1. vacancy-ordered double perovskite cesium hexabromotellurate (space group Fm$\bar{3}$m), [001] axis strained by +1.5%, remaining dimensions unchanged: HSE mean distance to the nearest neighbour 2.986 Å, shortest distance from Br to its first shell of neighbours 2.704 Å, longest distance from Br to its first shell of neighbours 2.708 Å
2. SiSn (space group P6$_{3}$mc): r2SCANh calculated band gap 1.00 eV
3. SnTaO3 (space group C2), +1.6% biaxial strain in the (100) plane, other dimensions held: r²SCAN calculated band gap 0.00 eV
4. intermetallic K$_{2}$In (space group P6/mmm): AM05 lowest optical phonon at the zone centre (negative if imaginary) -28.15 cm⁻¹
5. K$_{2}$PdHg$_{2}$Cl$_{8}$ (potassium palladium mercury chloride) (space group C2/m), under biaxial strain of +3% in the (100) plane: GLLB-SC (remark: doubtful) hole mass (harmonic mean over directions) 4.289 m_e
6. intermetallic Ni$_{2}$Co$_{5}$Cu (space group Cmmm), at the lattice parameters of Pt$_{2}$Co$_{5}$Cu: MS-B86bl calculated band gap 0.00 eV
7. PtPdGe$_{2}$S$_{6}$ (space group Cm): r2SCAN+rVV10 hole mass (harmonic mean over directions) 1.365 m_e
8. LaNi$_{2}$S$_{4}$ (lanthanum nickel sulfide) (space group I4$_{1}$/a), NM calculation: GGA-PBEsol (remark: doubtful: the cells may differ in a second way, such as a distortion that only some of them made, so their differences needn't come from the stated change) energy relative to the ferromagnetic start 10.87 meV per Ni atom
9. Ir7Al3 (space group C2/m): GGA-PBEsol volume 13.8 Å³/atom
10. AgBGe$_{4}$N$_{4}$ (space group P$\bar{4}$3m): HSE (remark: without LO-TO splitting) highest zone-center phonon frequency 1093 cm-1
11. Sr$_{2}$VNbO$_{6}$ (strontium vanadium niobium oxide) (space group C2/m), NM calculation: HSE (remark: doubtful: it includes the strain energy of another functional's geometry) energy relative to the ferromagnetic start 1322 meV per V atom
12. GeSn$_{2}$S$_{4}$Se$_{2}$ (space group C2/m): PET-MAD-S 1.6+D3(BJ) (machine-learned potential) shear modulus (Hill average) 18.77 GPa, Young's modulus (Hill average) 48.36 GPa, Poisson's ratio (Hill average) 0.288